First-principles data

Crystal  Case  Theory  Shortest V–O(hydroxide) distance [Å]  Greatest vanadium–oxygen distance to coordinated OH⁻ [Å]  min. V–water bond length [Å]  Longest V–water bond distance [Å]
water-solvated [V(OH)$_3$(H$_2$O)$_3$] complex  octahedral, spin multiplicity 3  B3LYP-D4/C-PCM with no outer waters  1.895  1.935  2.143  2.288